Calculated properties

formula, space group, method, CIELAB lightness, CIELAB a*, "CIELAB b* (+ yellow, − blue)", "CIE 1976 a,b chroma"
orthorhombic Mo3RhB3, "Cmcm, #63", DFT (r2SCAN), 82, 2, 5, 5
V2IrB2, Pnnm, DFT (r2SCAN), 79, 0.00, 1, 1
rhombohedral Sc8CTe3Se3, "R-3m, #166", DFT (r2SCAN), 60, 10, 8, 13
Sn2AsTe, R-3m, r2SCAN+rVV10, 88, 4, -1, 4
tetragonal Sr2PdZn4Si3, "P-4m2, #115", DFT (r2SCAN), 76, 1, -6, 6
monoclinic ZrPd2Au6, "C2/m, #12", DFT (r2SCAN), 79, 0.00, -4, 4
tetragonal AgGeTeSe, "P4mm, #99", r2SCAN+rVV10, 71, -12, 2, 12
monoclinic HfTa4W, "C2/m, #12", DFT (r2SCAN), 75, 5, 4, 7